Computed values

amorphous SnO<sub>2</sub> network, reaction Sn-O + H2O → Sn-OH + H-O of one molecule with one Sn-O bond, at the transition state for one representative 2.04 Å Sn–O bond, attacked Sn coordinated by 7 O, leaving O by 3 Sn at 109° and 133° to that bond | r2SCAN+rVV10 (remark: a learned potential made the glass) | Bader charge on the attacked Sn atom 2.54 e | net Bader charge on the departing O -1.26 e | QTAIM charge of the molecule's O atom -1.30 e | QTAIM charge of the transferred H atom 0.59 e